Computed values

Compound; Symmetry; System; Functional; Remark; Isotropic part of the ¹³⁹La hyperfine tensor [MHz]; ¹³⁹La dipolar hyperfine term A_dip (A∥ = A_iso + 2A_dip) [MHz]
hexagonal La2O3; P-3m1; O-Si pair (O_i–Si_La), charge +2, spin 1/2, about Cs symmetry, nucleus: La with 7 O at 2.33 to 2.69 Å, 3.55 Å from the atom with the most spin; PBEsol on HSE06 geometries; the isotropic part lacks core polarization; 16.7; 13.4